Simulation summary

reaction Mo((CH3)3CN)(N(CH3)2)* → Mo((CH3)3CN)* + N(CH3)2* on Mo/N-terminated β-Mo2N(001) by RPBE//rev-vdW-DF2 (remark: this method puts whole depositions too far uphill; the program warned about an electronic state) → energy change of the surface reaction, each species adsorbed on its own 1.15 eV
reaction Rh(hfac)(CO)2* + H* → Rh(CO)2* + Hhfac* on Rh(111), Hhfac: hexafluoroacetylacetone (enol), hfac: hexafluoroacetylacetonate by optB88-vdW//rev-vdW-DF2 (remark: the same calculation in rev-vdW-DF2 missed its lab check; the saddle is only one stage's, and another may be higher; DFT didn't follow the whole path) → energy barrier measured from the isolated adsorbed reactants 1.23 eV
Ga-doped polar orthorhombic Hf₀.₅Zr₀.₅O₂ (Pca2₁) with Ga on 6.25% of cation sites and charge-compensating vacancies on 1.56% of O sites, film orientation (111), biaxial strain +2%, alloy model: one Hf₁₅Zr₁₅Ga₂O₆₃ SQS, domain state: single, tensor axes: 1 = long axis, 3 = P direction from the fluorite reference by r2SCAN meta-GGA (remark: not checked against measurements; functionals disagree widely) → substrate-clamped piezoelectric constant d33,f in the out-of-plane direction 3.35 pm/V
Y in place of Hf at the 180° domain wall on (100) in polar orthorhombic (Pca21) HfO2, with the tetragonal pattern kept and the polar layers in register, charge -1, defect at (0, 0, 0) of the non-polar parent's cell, one defect per 51 Å² of wall by r²SCAN+rVV10 → shortest bond distance around Y at the energetically preferred domain-wall site 2.16 Å, Bader charge of Y at its most stable site at the domain wall 2.25 e, distance from Y to its nearest bonded neighbour in the preferred domain 2.14 Å, Y Bader charge in the more stable domain 2.24 e